Computed values

Crystal, Symmetry, Case, Theory, Remark, Result
gallium phosphide, "F-43m, no. 216", "1/2[1-10](111) slip, on the shuffle plane, hole density n_h = 2×10²⁰ /cm³ (free carriers)", HSE06 on r2SCAN geometries, not checked against measurements, γ_us (normal and lateral relaxation) 1459 mJ/m²
silicon carbide, "P6_3mc, no. 186", "1/3[2-1-10](0001) slip, polytype 4H, shuffle-type cut, 3% uniaxial tensile strain along the plane normal, with the σ⊥ work term at constant σ⊥", r²SCAN, not checked against measurements, "γ_us (normal relaxation only) 4065 mJ/m²; fractional slip displacement at the energy maximum, relaxed only along the plane normal 0.5; peak restoring shear stress from the GSFE curve, normal-only relaxation 42.31 GPa"
scandium trialuminide, "Pm-3m, no. 221", "1/6[11-2](111) slip, 2.29 Å between the planes across the cut, 3% out-of-plane compressive strain, constant-stress enthalpy including the work done against the normal load", PBEsol on r2SCAN geometries, not checked against measurements, "γ_us (normal relaxation only) 704 mJ/m²; generalized stacking fault energy (GSFE) at the end of the slip path, relaxed only normal to the fault plane 660 mJ/m²"
carbon, "Fd-3m, no. 227", "1/2[1-10](111) slip, shuffle-type slip, interplanar direction compressed by 3%, energy counted with the work against the fixed normal stress", PBEsol on r2SCAN geometries, not checked against measurements, γ_us (normal relaxation only) 10802 mJ/m²